[LC-ωPBE-D3(BJ)/SMD//B3LYP-D4] H3O⁺-assisted cleavage of the Si–N bond by HF in water for the SiF3-N(CH3)2 cluster model of SiCN, associative alternative to the most favorable pathway found, 1 M etchant as a preformed complex, 3 added explicit waters (remark: this method missed its lab check; ωB97M-V's Si-N barriers are far below those from measured etch rates): maximum Gibbs energy rise from the reactants or any minimum to a later transition state at 25 °C = 74.0 kJ mol⁻¹
[r²SCAN-D4/SMD//B3LYP-D4] aqueous cleavage of the Si-O bond of Si(CH=CH2)(CH3)2-OSiH3 (a cluster model of a silylated oxide or low-k film) by H3PO4, 3 additional explicit water molecules, 1 M etchant, direct pathway without adduct formation (remark: this method missed its lab check): maximum Gibbs energy rise from the reactants or any minimum to a later transition state at 25 °C = 95.6 kJ mol⁻¹, lg(k/s⁻¹) per bond from Eyring theory at 25 °C and c(etchant) = 1 mol/L = -3.9
[LC-ωPBE-D3(BJ)/SMD//B3LYP-D4] the aqueous cleavage of the Si-O bond of Si(CH2OH)(OH)2-OSiH3 (a cluster model of a low-k film or a silane's monolayer) by OH⁻, 3 further explicit waters, etchant at 1 mol/L, associative path (remark: this method missed its lab check): maximum Gibbs energy rise from the reactants or any minimum to a later transition state at 25 °C = 52.0 kJ mol⁻¹, lg(k/s⁻¹) per bond from Eyring theory at 25 °C and c(etchant) = 1 mol/L = 3.7
[LC-ωPBE-D3(BJ)/SMD//B3LYP-D4] Si-C bond breaking by HF in the water-solvated Si(OH)3-CH3 cluster model of a low-permittivity organosilicate, no additional explicit H2O molecules, 1 mol/L etchant, associative route (remark: this method missed its lab check): maximum Gibbs energy rise from the reactants or any minimum to a later transition state at 25 °C = 159.8 kJ mol⁻¹, lg(k/s⁻¹) per bond from Eyring theory at 25 °C and c(etchant) = 1 mol/L = -15.2
[ωB97M-V/SMD//B3LYP-D4] the aqueous cleavage of the Si-Br bond of Si(SiH3)3-Br (a cluster model of silicon after a halogen's etch) by HO2⁻ (keeping its O-O bond), 3 further explicit waters, etchant at 1 mol/L, an alternative to the lowest path found, associative path (remark: this method missed its lab check; rough, as a constrained structure stands in for a saddle): maximum Gibbs energy rise from the reactants or any minimum to a later transition state at 25 °C = 22.0 kJ mol⁻¹
[r²SCAN-D4/SMD//B3LYP-D4] the aqueous cleavage of the Si-O bond of SiF3-OB(OH)2 (a cluster model of borosilicate glass) by H3PO4, 3 further explicit waters, etchant at 1 mol/L, associative path (remark: this method missed its lab check; rough, as its top isn't a saddle): maximum Gibbs energy rise from the reactants or any minimum to a later transition state at 25 °C = 26.0 kJ mol⁻¹, lg(k/s⁻¹) per bond from Eyring theory at 25 °C and c(etchant) = 1 mol/L = 8.2
[PBE0-D3(BJ)/SMD//B3LYP-D4] the aqueous cleavage of the Si-O bond of Si(CH2CH2CF3)(OH)2-OSiH3 (a cluster model of a low-k film or a silane's monolayer) by water, 3 further explicit waters, in pure water, associative path (remark: this method missed its lab check): maximum Gibbs energy rise from the reactants or any minimum to a later transition state at 25 °C = 99.4 kJ mol⁻¹, log10 k (Eyring, per bond, k in s⁻¹, 25 °C, pure water) = -4.6
[ωB97M-V/C-PCM//B3LYP-D4] the aqueous cleavage of the Sc-O bond of ScF2(H2O)-OSc(OH)2(H2O) (a cluster model of Sc2O3) by H3PO4, 3 further explicit waters, etchant at 1 mol/L, an alternative to the lowest path found, a path on which the metal first binds the new group (remark: this method missed its lab check; the metal has fewer neighbors than in many solids, so may react far more easily than its film; the metal may hold too few waters; ωB97M-V's barriers on metals are below measured ones; forms with a further bridge, which can be much lower, were left out): maximum Gibbs energy rise from the reactants or any minimum to a later transition state at 25 °C = 57.2 kJ mol⁻¹
[ωB97M-V/C-PCM//B3LYP-D4] Si(OH)2F-CH3 + H2SO5 reaction in water (Si–C bond oxidation, low-k OSG cluster model), 3 additional explicit water molecules, 1 M preassociated etchant, stepwise oxidation (remark: this method missed its lab check; probably too high, as this functional overestimates saddles with a long O-O bond): maximum Gibbs energy rise from the reactants or any minimum to a later transition state at 25 °C = 140.8 kJ mol⁻¹, log10 of the reaction rate per bond in 1/s from the Eyring equation at 25 °C with the preassociated etchant complex at 1 M = -11.9
[ωB97M-V/C-PCM//B3LYP-D4] aqueous oxidation of the Ge-Ge bond of GeH3-GeH3 (a cluster model of germanium) by peracetic acid with HF, one-step oxidation by 1 molar preassociated etchant with 3 added explicit waters (remark: this method missed its lab check; B3LYP-D4 and ωB97M-V disagree, so the saddle may be misplaced; probably too high, as this functional overestimates saddles with a long O-O bond; ωB97M-V's barriers for Ge and SiGe are far above those from measured etch rates): maximum Gibbs energy rise from the reactants or any minimum to a later transition state at 25 °C = 171.4 kJ mol⁻¹, log10 of the reaction rate per bond in 1/s from the Eyring equation at 25 °C with the preassociated etchant complex at 1 M = -17.2
[DLPNO-CCSD(T)/CBS//B3LYP-D4 plus ωB97M-V/SMD solvation] wet etching of the Si-B bond of SiF3-BH3⁻ by OH⁻ (cluster model of B-doped silicon), with 3 extra explicit water molecules and 1 M etchant, via an associative route (remark: this method missed its lab check; continuum solvation is poor at so high a charge): maximum Gibbs energy rise from the reactants or any minimum to a later transition state at 25 °C = 119.6 kJ mol⁻¹, lg(k/s⁻¹) per bond from Eyring theory at 25 °C and c(etchant) = 1 mol/L = -8.2
[DLPNO-CCSD(T)/CBS//B3LYP-D4 plus ωB97M-V/SMD solvation] the aqueous cleavage of the Si-H bond of Si(SiH3)3-H (a cluster model of silicon) by HF2⁻, no further explicit waters, etchant at 1 mol/L, associative path (remark: this method missed its lab check; with so few waters the barrier may be far off): maximum Gibbs energy rise from the reactants or any minimum to a later transition state at 25 °C = 87.7 kJ mol⁻¹, lg(k/s⁻¹) per bond from Eyring theory at 25 °C and c(etchant) = 1 mol/L = -2.6
[PBE0-D3(BJ)/SMD//B3LYP-D4] HBr-mediated Ga–As bond scission in the GaAs model cluster GaCl2(H2O)-AsH2 in water, 1 M preassembled etchant plus 3 more explicit water molecules, initial binding of the incoming ligand at the metal, not the lowest channel identified (remark: this method missed its lab check; the metal has fewer neighbors than in many solids, so may react far more easily than its film; the metal may hold too few waters; ωB97M-V's barriers on metals are below measured ones): maximum Gibbs energy rise from the reactants or any minimum to a later transition state at 25 °C = 33.6 kJ mol⁻¹
[ωB97M-V/SMD//B3LYP-D4] the aqueous oxidation of the Si-Sn bond of SiH3-SnH3 (a cluster model of SiGeSn) by peracetic acid, 3 further explicit waters, etchant at 1 mol/L, an alternative to the lowest path found, one-step oxidation (remark: this method missed its lab check): maximum Gibbs energy rise from the reactants or any minimum to a later transition state at 25 °C = 107.1 kJ mol⁻¹
[LC-ωPBE-D3(BJ)/SMD//B3LYP-D4] hydrolysis of the Si–O bond in the SiO2 cluster model Si(OH)2F-OSiH3 by H2O in aqueous solution, 4 additional explicit water molecules, pure water, associative pathway, not the lowest one found (remark: this method missed its lab check): maximum Gibbs energy rise from the reactants or any minimum to a later transition state at 25 °C = 61.6 kJ mol⁻¹
[ωB97M-V/C-PCM//B3LYP-D4] aqueous-phase Si–H scission by OH⁻ in the SiH(SiH3)F-H cluster model of Si, 3 additional explicit water molecules, 1 M etchant, associative pathway, not the lowest path found (remark: this method missed its lab check; rough, as a constrained structure stands in for a saddle): maximum Gibbs energy rise from the reactants or any minimum to a later transition state at 25 °C = 49.9 kJ mol⁻¹
[LC-ωPBE-D3(BJ)/SMD//B3LYP-D4] the aqueous cleavage of the Ge-Si bond of Ge(OH)F2-SiH3 (a cluster model of SiGe) by water, 3 further explicit waters, in pure water, an alternative to the lowest path found, associative path (remark: this method missed its lab check; rough, as a constrained structure stands in for a saddle; ωB97M-V's barriers for Ge and SiGe are far above those from measured etch rates): maximum Gibbs energy rise from the reactants or any minimum to a later transition state at 25 °C = 203.3 kJ mol⁻¹
[r²SCAN-D4/SMD//B3LYP-D4] aqueous-phase Si–O bond cleavage by H2O in a Si(CH3)(OH)2-OSiH3 cluster model of low-k organosilicate glass, no additional explicit H2O molecules, 1 mol/L etchant, associative route (remark: this method missed its lab check): maximum Gibbs energy rise from the reactants or any minimum to a later transition state at 25 °C = 144.3 kJ mol⁻¹, log10 k (Eyring, per bond, k in s⁻¹, 25 °C, pure water) = -12.5
[PBE0-D3(BJ)/SMD//B3LYP-D4] the aqueous cleavage of the Si-O bond of Si(CH2CH2CF3)(OH)2-OSiH3 (a cluster model of a low-k film or a silane's monolayer) by HF with H3O⁺, 3 further explicit waters, etchant at 1 mol/L, its parts already together, an alternative to the lowest path found, associative path (remark: this method missed its lab check): maximum Gibbs energy rise from the reactants or any minimum to a later transition state at 25 °C = 75.1 kJ mol⁻¹
[ωB97M-V/SMD//B3LYP-D4] H3PO4-mediated Mo–O bond scission in the MoO3 model cluster MoO2(OH)-OMoO2OH in water, no further explicit waters, etchant at 1 mol/L, an alternative to the lowest path found, a path on which the metal first binds the new group (remark: this method missed its lab check; the metal has fewer neighbors than in many solids, so may react far more easily than its film; the metal may hold too few waters; ωB97M-V's barriers on metals are below measured ones; forms with a further bridge, which can be much lower, were left out): maximum Gibbs energy rise from the reactants or any minimum to a later transition state at 25 °C = 37.3 kJ mol⁻¹
[r²SCAN-D4/SMD//B3LYP-D4] H3O⁺-mediated Si–O bond hydrolysis in Si(CH3)(OH)2–OSiH3 (low-k SiCOH cluster model) in aqueous solution, +1 explicit H2O, [etchant] = 1 M, associative route (remark: this method missed its lab check; with so few waters the barrier may be far off): maximum Gibbs energy rise from the reactants or any minimum to a later transition state at 25 °C = 84.5 kJ mol⁻¹, lg(k/s⁻¹) per bond from Eyring theory at 25 °C and c(etchant) = 1 mol/L = -2.0
[ωB97M-V/C-PCM//B3LYP-D4] aqueous Si(OSiH3)F2-OSiH3 + OH⁻ reaction (Si–O cleavage, SiO2 cluster model), 1 M etchant plus 6 more explicit water molecules, associative channel, second alternative to the lowest channel identified (remark: this method missed its lab check): maximum Gibbs energy rise from the reactants or any minimum to a later transition state at 25 °C = 65.6 kJ mol⁻¹
[r²SCAN-D4/SMD//B3LYP-D4] the aqueous cleavage of the Sc-O bond of Sc(OH)2(H2O)-OSc(OH)2(H2O) (a cluster model of Sc2O3) by HCl, 3 further explicit waters, etchant at 1 mol/L, its parts already together, a path on which the metal first binds the new group (remark: this method missed its lab check; the metal has fewer neighbors than in many solids, so may react far more easily than its film; the metal may hold too few waters; ωB97M-V's barriers on metals are below measured ones; forms with a further bridge, which can be much lower, were left out): maximum Gibbs energy rise from the reactants or any minimum to a later transition state at 25 °C = 39.6 kJ mol⁻¹, log10 of the reaction rate per bond in 1/s from the Eyring equation at 25 °C with the preassociated etchant complex at 1 M = 5.9
[ωB97M-V/SMD//B3LYP-D4] Si-Si bond cleavage in SiF3-SiH2OH (a cluster model of silicon) by F⁻ in aqueous solution, with 3 extra explicit water molecules and 1 M etchant, via an associative route (remark: this method missed its lab check): maximum Gibbs energy rise from the reactants or any minimum to a later transition state at 25 °C = 79.8 kJ mol⁻¹, lg(k/s⁻¹) per bond from Eyring theory at 25 °C and c(etchant) = 1 mol/L = -1.2, base-10 logarithm of the second-order rate constant per bond in L/(mol·s) from the Eyring equation at 25 °C and infinite dilution = 4.4